Simulation summary

Q: What does DFT (r2SCAN) give for a vacancy of Hf in HfO2 (space group Pca21) (net spin 0 μB at charge -2 and 1 μB at charge -3, in a metastable form at charge -2) (remark: one charge is never the lowest (negative U); this method missed its lab check)?
A: The (2−/3−) level relative to the valence band maximum is 0.65 eV and the (2−/3−) level's depth below the conduction band minimum is 4.28 eV.